Computed values

When the reaction Si2H6* → 2 SiH3* on Mo(110) precovered with 7.1 F per nm² (1.12 nm² cell) is calculated with RPBE//rev-vdW-DF2 (remark: the layer rearranges into a higher form than its reference, and a lower one may exist; an adsorbate has partly split; an adsorbed state may be short-lived; it may split as it lands; no saddle, and the path may rise further; the top lies below the separated reactants or products), the E_max(proposed path) − E(adsorbed reactant) is 0.34 eV.